Computed values

Hf<sub>0.5</sub>Zr<sub>0.5</sub>O<sub>2</sub> + 12.5 at.% B (cation basis), orthorhombic Pbca, antipolar, with 3.12% of O sites empty to balance the dopant charge, 0 GPa, Hf<sub>14</sub>Zr<sub>14</sub>B<sub>4</sub>O<sub>62</sub> quasirandom supercell, single configuration
functional: r2SCAN+rVV10
mean B charge state from Bader partitioning, positive for electron loss: 2.42 e
mean Hf charge state from Bader partitioning, positive for electron loss: 2.73 e
mean Zr charge state from Bader partitioning, positive for electron loss: 2.69 e
mean O charge state from Bader partitioning, positive for electron loss: -1.38 e